Simulation summary

| Formula | Space group | Theory | Result |
|---|---|---|---|
| monoclinic NiNSe | P21/c | r2SCAN+rVV10 | average Bader volume per Ni atom 11.1 Å3; average Bader volume per N atom 17.0 Å3; average Bader volume per Se atom 23.9 Å3 |
| Fr3La(AsO4)2 | P-3m1 | r2SCAN | average Bader volume per Fr atom 38.5 Å3; average Bader volume per La atom 19.0 Å3; average Bader volume per As atom 7.6 Å3; average Bader volume per O atom 17.9 Å3 |
| tetradymite (Bi14Te13S8) | R-3 | r2SCAN+rVV10 | average Bader volume per Bi atom 25.2 Å3; average Bader volume per Te atom 40.8 Å3; average Bader volume per S atom 28.7 Å3 |
| tetragonal K2BiAlTe4 | I-42m | r2SCAN+rVV10 | average Bader volume per K atom 22.0 Å3; average Bader volume per Bi atom 30.6 Å3; average Bader volume per Al atom 8.6 Å3; average Bader volume per Te atom 48.1 Å3 |